When the (010) surface of K2SrCd2O4 (C2/m) (5.6 Å film) is calculated with MACE-MPA-0 (machine-learned potential), the surface energy σ is 0.61 J m-2.

We ran r²SCAN on orthorhombic PdAg₃(1 0 0) (Pmmn, No. 59) (4.7 Å thick) and found that its surface energy σ is 1.05 J m-2.